amorphous In-Ga-Zn oxide (In:Ga:Zn = 1:3:2), Zn atom (bonded to 4 O; 2.62 Å from the defect) at an O vacancy holding one H (charge -1; as H on metal; the missing O was bonded to 1 In, 1 Ga and 2 Zn; nearest metals Ga at 1.5 Å, Zn at 1.9 Å, Zn at 2.6 Å, In at 2.7 Å and Ga at 3.6 Å)
functional: HSE06 on r²SCAN geometries
remark: such values missed their lab check; a learned potential made the glass; it may ionize in a larger cell; metals trap two of the electrons, and in HSE06 such forms are almost never as stable as charge +1
QCC C_Q for Zn-67: -34.0 MHz

amorphous InZnO_x (In/Zn = 1/3), Zn atom (bonded to 4 O; 2.74 Å from the defect) at interstitial H (charge -1; as H on metal; nearest metals Zn at 1.6 Å, Zn at 1.7 Å, In at 2.7 Å, Zn at 2.7 Å and In at 2.8 Å)
functional: r2SCAN meta-GGA
remark: such values missed their lab check; a learned potential made the glass; usually not the lowest form at this charge; the sign means little, as η is near 1
QCC C_Q for Zn-67: 26.6 MHz
asymmetry parameter η of the electric field gradient tensor: 0.94